First-principles data

transition-state theory on r²SCAN+rVV10 predicts that the reaction GeH4(g) → GeH3* + H* (dissociative adsorption) at two neighbouring atoms of a step's edge (bare Si and bare Si) on otherwise hydrogen-terminated Si(001) 2x1 surface with non-rebonded SB-type steps (4.73 nm² cell) (remark: this method missed its lab check on barriers; a spin crossing wasn't calculated) has a log10 of the rate of crossing the barrier in s⁻¹ (from the gas at 1 Torr, per free site, 400 °C) of 2.9, a log10 of the rate of crossing the barrier in s⁻¹ (from the gas at 1 Torr, per free site, 600 °C) of 2.9, a log10 of the rate of crossing the barrier in s⁻¹ (from the gas at 1 Torr, per free site, 800 °C) of 2.9, a log10 of the rate of crossing the barrier in s⁻¹ (from the gas at 1 Torr, per free site, 1000 °C) of 3.0 and a log10 of the rate constant of crossing the barrier in s⁻¹ (from the adsorbed state, 400 °C) of 10.2. transition-state theory on ωB97M-V//r²SCAN+rVV10 with a CCSD(T) cluster correction gives the reaction O-H* + SiMe3Cl → O-SiMe2Cl* + CH4 (first ligand exchange) on a-SiO2 with 4.1 OH/nm² (1.45 nm² cell) (remark: r2SCAN+rVV10 missed its lab check on barriers; one patch of a glass that a learned potential made) a log10 of the rate of crossing the barrier in s⁻¹ (from the gas at 1 Torr, per free site, 100 °C) of -17.8, a log10 of the rate of crossing the barrier in s⁻¹ (from the gas at 1 Torr, per free site, 200 °C) of -14.0, a log10 of the rate of crossing the barrier in s⁻¹ (from the gas at 1 Torr, per free site, 300 °C) of -11.5, a log10 of the rate of crossing the barrier in s⁻¹ (from the gas at 1 Torr, per free site, 400 °C) of -9.7, a log10 of the rate constant of crossing the barrier in s⁻¹ (from the adsorbed state, 100 °C) of -17.3 and a log10 of the rate constant of crossing the barrier in s⁻¹ (from the adsorbed state, 200 °C) of -11.2. transition-state theory on HSE06-D3(BJ)//r²SCAN+rVV10 gives the reaction H2O(g) → OH* + H* (dissociative adsorption; OH goes to the Si atom and H to the Ge atom) at the two atoms of one dimer (bare Si and bare Ge) on clean Si(001)-2×1 (2.36 nm² cell) (remark: r2SCAN+rVV10 missed its lab check on barriers) a log10 of the rate of crossing the barrier in s⁻¹ (from the gas at 1 Torr, per free site, 400 °C) of 4.0, a log10 of the rate of crossing the barrier in s⁻¹ (from the gas at 1 Torr, per free site, 600 °C) of 3.6, a log10 of the rate of crossing the barrier in s⁻¹ (from the gas at 1 Torr, per free site, 800 °C) of 3.4, a log10 of the rate of crossing the barrier in s⁻¹ (from the gas at 1 Torr, per free site, 1000 °C) of 3.3, a log10 of the rate constant of crossing the barrier in s⁻¹ (from the adsorbed state, 400 °C) of 8.6 and a log10 of the rate constant of crossing the barrier in s⁻¹ (from the adsorbed state, 600 °C) of 9.5.